Calculated properties

Q: What does r2SCAN+rVV10 give for WSe2 (tungsten(IV) selenide) in P6_3/mmc, hexagonal (2H polytype, [0001] uniaxial tension, all other stress components zero)?
A: The shortest W-Se distance (among the unstrained crystal's neighbours, at the highest stress) is 2.53 Å and the longest W-Se distance (among the unstrained crystal's neighbours, at the highest stress) is 2.53 Å.